Computed values

formula & space group & system & functional & result \\
\hline
bixbyite In$_{2}$O$_{3}$ & - & C incorporated on the O sublattice paired with W incorporated on the In sublattice, defect charge +1, In site with CN = 6, host d(In–O) = 2.13–2.23 Å & DFT (r2SCAN) & Bader charge of In (one atom 3.9 Å from the defect's centre) 1.93 e; Bader charge of In (one atom 4.3 Å from the defect's centre) 1.93 e; Bader charge of O (one atom 4.8 Å from the defect's centre) -1.27 e \\
ZrC & Fm-3m & In on C's site & DFT (r2SCAN) & Bader charge of In -0.50 e; magnetic moment of In 0 μB; relaxation volume 18.6 Å³; shortest In-Zr distance 2.63 Å; shortest In-C distance 3.34 Å \\
InP & - & Mg incorporated on the In sublattice paired with O incorporated on the P sublattice, q = 0 & DFT (r2SCAN) & Bader charge of In (one atom 2.8 Å from the defect's centre) 0.95 e; Bader charge of In (mean over 2 atoms 2.9 Å from the defect's centre) 0.95 e; Bader charge of P (mean over 3 atoms 3.2 Å from the defect's centre) -1.03 e; Bader charge of P (mean over 5 atoms 4.2 Å from the defect's centre) -0.83 e; Bader charge of In (mean over 2 atoms 4.4 Å from the defect's centre) 0.81 e; Bader charge of P (mean over 3 atoms 5.0 Å from the defect's centre) -0.83 e \\